Computed values

clinopyroxene MgGeO₃ (C2/c); r2SCAN+rVV10; magnetic moment: 0.00 μB per atom